[RPBE] trigonal Si3N4 in P31c, α-Si3N4-type, shear system (11-20)[0001], remaining stresses relaxed to zero (remark: the indices depend on the axes' setting, which may be turned 180° about c from the usual one): true shear stress (at 21% shear strain) = 24.1 GPa, true shear stress (at 24.5% shear strain) = 27.0 GPa, true shear stress (at 28% shear strain) = 28.8 GPa, true shear stress (at 29.8% shear strain) = 28.5 GPa, true shear stress (at 31.5% shear strain) = 16.8 GPa
[r2SCAN] non-crystalline In–Ga–Zn oxide with [In]:[Ga]:[Zn] = 1:2:1, Ga atom (bonded to 4 O; 2.73 Å from the defect) at interstitial H (charge +1; as a hydroxyl; nearest metals Ga at 2.4 Å, Zn at 2.6 Å, Ga at 2.7 Å, Ga at 3.3 Å and In at 3.4 Å) (remark: such values missed their lab check; a learned potential made the glass): quadrupole coupling C_Q of ⁷¹Ga = 9.1 MHz, field-gradient asymmetry η = 0.89
[optB88-vdW//rev-vdW-DF2] reaction Ru(Me-amd)2(CO)2(g) + 17/3 O3(g) → Ru(s) + 6 CO2(g) + 4 HCN(g) + 7 H2O(g), Me-amd: N,N'-dimethylacetamidinate (remark: this method missed its lab check, putting depositions too far uphill): electronic reaction energy = -37.33 eV, reaction free energy with each gas at 1 bar (200 °C) = -44.59 eV, reaction free energy with each gas at 1 bar (300 °C) = -46.05 eV, reaction free energy with each gas at 1 bar (400 °C) = -47.50 eV
[HSE06 on r²SCAN geometries] amorphous In-Ga oxide (In:Ga = 1:5), O atom (bonded to 3 Ga; 3.87 Å from the defect) at interstitial H (charge -1; as H on metal; nearest metals Ga at 1.6 Å, Ga at 2.3 Å, Ga at 2.4 Å, Ga at 2.9 Å and In at 3.2 Å) (remark: such values missed their lab check; a learned potential made the glass; usually not the lowest form at this charge): quadrupole coupling C_Q of ¹⁷O = 6.78 MHz
[CCSD(T)//ωB97X-D3(BJ)] homogeneous gas reaction in which WH2(O)F2 and BH3 swap ligands to yield WH3(O)F and BH2F (remark: not checked against measurements; its basis overbinds saddles with such heavy atoms, so the barrier is probably too low): transition-state enthalpy at 298 K (relative to the separated reactants, singlet path, step 2 of 2) = -95.4 kJ/mol
[ωB97M-V//r²SCAN+rVV10] Si(001)-(2×1):H surface, apart from the reacting sites, reaction AsCl3(g) → AsCl2* + Cl* (dissociative adsorption) at neighbouring atoms of two dimers in one row (bare Si and bare Si), A = 2.36 nm² per surface cell (remark: not checked against measurements): adsorption energy before reaction (negative if bound) = -0.80 eV, reaction energy (from the separated reactants to the product) = -3.85 eV
[r2SCAN] HfZrO4 in Pc, tantalum substitutional on hafnium adjacent to interstitial hydrogen, polar orthorhombic phase, Hf and Zr in alternate (001) planes, charge 0, atom: Ta with 1 H at 1.78 Å and 7 O at 1.99 to 2.23 Å, part of the defect: Bader charge of Ta (ground state) = 2.81 e
[HSE06] Si_C near the SiO2/4H-SiC heterointerface, model 3 with both polar faces, 0.7 Å deep in 4H-SiC from interface 1, SiO2 on the (0001) Si face, 4-fold Si-coordinated site (remark: one site in one model; a metastable level; this method missed its lab check): transition level above valence band of 4H-SiC (+2/+1) = 0.09 eV, transition level below conduction band of 4H-SiC (+2/+1) = 3.05 eV, transition level above valence band of amorphous SiO2 (+2/+1) = 2.60 eV, transition level below conduction band of amorphous SiO2 (+2/+1) = 4.87 eV, transition level above valence band of 4H-SiC (+1/0) = 0.00 eV, transition level below conduction band of 4H-SiC (+1/0) = 3.14 eV
[r²SCAN on HSE06 geometries] zinc-blende GaAs in F-43m, Ga on As's site next to a vacancy of As, charge +2, spin 1/2, about Cs symmetry, nucleus: As with 4 Ga at 2.43 to 2.46 Å, 4.02 Å from the atom with the most spin, mean of 2 alike (remark: probably depends on the cell's size; rough, as it's sensitive to the k-mesh): quadrupole coupling eQVzz/h of ⁷⁵As = -11.6 MHz
[r2SCAN] θ-Al2O3 in C2/m, vacancy of Al, on the Al site with 4 O neighbours at a mean 1.77 Å, net spin 2 μB at charge -1 and 1 μB at charge -2, in a metastable form at charge -2: mass-weighted displacement ΔQ between the charge states (-1/-2) = 1.06 amu^½ Å, largest displacement of an atom between the charge states (-1/-2) = 0.07 Å
[r2SCAN] non-crystalline In–Ga–Zn oxide with [In]:[Ga]:[Zn] = 5:1:3, H atom (of a hydroxyl; nearest O at 0.969 and 2.39 Å; its O has In at 2.10 Å (which has 5 O), In at 2.23 Å (6 O)) at interstitial H (charge -1; as a hydroxyl; nearest metals In at 2.5 Å, In at 2.6 Å, In at 2.6 Å, Ga at 2.7 Å and Zn at 3.0 Å) (remark: such values missed their lab check, which had only other elements; a learned potential made the glass; it may ionize in a larger cell; metals trap two of the electrons, and in HSE06 such forms are almost never as stable as charge +1): quadrupole coupling C_Q of ²H = 0.292 MHz, field-gradient asymmetry η = 0.01
[r²SCAN+rVV10] Y-doped polar orthorhombic ZrO2 (Pca2₁) with Y on 12.5% of cation sites and charge-compensating vacancies on 3.12% of O sites, (111) thin film, in-plane biaxial strain +2%, one Zr28Y4O62 quasirandom supercell, homogeneous ferroelectric switching with the path passing through the tetragonal polymorph (remark: not checked against measurements; the polar phase is strongly distorted; a more distorted form of the stress-free polar phase is lower; the tetragonal structure is distorted; the reversed state isn't stable): barrier to reach the tetragonal phase = 1.5 meV per formula unit
[r2SCAN] hexagonal Pd2Si in P-62m, vacancy-mediated migration of magnesium, occupying the Pd lattice site, associated with a missing Pd atom (remark: not checked against measurements; the whole cell distorts, so it may depend on the cell's size; activation energies built on it missed their lab check): migration barrier (within the (001) plane) = 1.17 eV, upper bound on the migration barrier (in all three dimensions) = 1.50 eV, top of the highest hop in which the guest moves (above the lowest guest-vacancy pair) = 0.45 eV
[PBEsol ΔSCF on r²SCAN+rVV10 geometries] hydroxylated anatase TiO2(001) at a terminal OH coverage of 4.7 nm⁻², C atom (in CH3O; bonded to 3 H and O) of the adsorbed product of the step OH* + MeOH → OMe* + H2O, adsorbed at a surface density of 0.78 × 10¹⁴ per cm² (remark: not checked against measurements; the real surface's full reconstruction is left out; the product may have lower forms): core-level C 1s binding-energy shift (relative to C bonded to 3 H and O in gaseous MeOH) = -0.91 eV
[rev-vdW-DF2] the reaction SiH4* + Cl* → SiH3* + HCl* on Si-terminated NiSi2(111) precovered with 9.5 Cl per nm², 1.15 nm² cell (remark: this method missed its lab check on clean surfaces' barriers; the surface itself rearranges; the barrier may be too high, as the path starts above the reactants' lowest state; the layer rearranges into a higher form than its reference, and a lower one may exist): activation barrier from the separately adsorbed reactants = 2.89 eV
[transition-state theory on r²SCAN+rVV10] otherwise bare InP(110), reaction AsH3(g) + CH3* → AsH2* + CH4(g) (exchange with a surface group; the molecule's H atom bonds to the surface group's C atom, and the rest of the molecule stays on the surface) at a surface In atom, next to an H-covered P atom, in-plane cell area 1.47 nm² (remark: not checked against measurements): log10 of the rate of crossing the barrier in s⁻¹ (from the gas at 1 Torr, per free site, 400 °C) = 0.3, log10 of the rate of crossing the barrier in s⁻¹ (from the gas at 1 Torr, per free site, 550 °C) = 0.6, log10 of the rate of crossing the barrier in s⁻¹ (from the gas at 1 Torr, per free site, 700 °C) = 0.8, log10 of the rate constant of crossing the barrier in s⁻¹ (from the adsorbed state, 400 °C) = 5.6, log10 of the rate constant of crossing the barrier in s⁻¹ (from the adsorbed state, 550 °C) = 6.7, log10 of the rate constant of crossing the barrier in s⁻¹ (from the adsorbed state, 700 °C) = 7.5